- gaseous Zr2(C8H13O3)2(OiPr)6 in the saturated vapor over solid Zr2(C8H13O3)2(OiPr)6 (C8H13O3 has SMILES CC([O-])=CC(=O)OC(C)(C)C), crystalline molecular solid, P-1 symmetry, primitive-cell Z = 2: PBE0-D4//rev-vdW-DF2 (remark: the same calculation in rev-vdW-DF2 missed its lab check on differences between like compounds; melting and decomposition are ignored; this method overstates metal-organics' vapor pressures, on average over tenfold; a very soft mode may overstate the entropy and pressure) mole fraction (at the temperature where the vapor pressure is 1 Torr) 0.49
- gaseous GaC9H23N2 in the saturated vapor over solid Ga2(tBu)4(CH5N2)2 (CH5N2 has SMILES C[N-]N), molecular crystal, SG P21/c, 2 f.u./primitive cell, hypothetical packing from the Al analog, disordered structure modeled as ordered: rev-vdW-DF2 (remark: this method missed its lab check on differences between like compounds; melting and decomposition are ignored; this method overstates metal-organics' vapor pressures, on average over tenfold; this functional's sublimation energies depend on the pseudopotentials) mole fraction (at the temperature where the vapor pressure is 1 Torr) 0.042
- gaseous Hf2(NMe2)8 in the saturated vapor over solid Hf2(NMe2)8, crystalline molecular solid, C2/c symmetry, primitive-cell Z = 2: rev-vdW-DF2 (remark: this method missed its lab check on differences between like compounds; melting and decomposition are ignored; this method overstates metal-organics' vapor pressures, on average over tenfold; a very soft mode may overstate the entropy and pressure; this functional's sublimation energies depend on the pseudopotentials) mole fraction (at the temperature where the vapor pressure is 1 Torr) 6e-12
- gaseous Ag3(C5HF6N2)3 in the saturated vapor over solid Ag3(C5HF6N2)3 (C5HF6N2 has SMILES FC(F)(F)c1cc(C(F)(F)F)[n-]n1), molecular solid with P-1 symmetry, 2-formula-unit primitive cell, idealized ordered version of a disordered crystal: rev-vdW-DF2 (remark: this method missed its lab check on differences between like compounds; melting and decomposition are ignored; this method overstates metal-organics' vapor pressures, on average over tenfold; a very soft mode may overstate the entropy and pressure; this functional's sublimation energies depend on the pseudopotentials) mole fraction (at the temperature where the vapor pressure is 1 Torr) 1
- gaseous Ga2(C4H11OSi)2(CH2SiMe3)4 in the saturated vapor over solid Ga2(C4H11OSi)2(CH2SiMe3)4 (C4H11OSi has SMILES C[Si](C)(C)C[O-], CH2SiMe3 has SMILES C[Si](C)(C)[CH2-]), crystalline molecular solid, P-1 symmetry, primitive-cell Z = 2: r²SCAN+rVV10//rev-vdW-DF2 (remark: the same calculation in rev-vdW-DF2 missed its lab check on differences between like compounds; melting and decomposition are ignored) mole fraction (at the temperature where the vapor pressure is 1 Torr) 1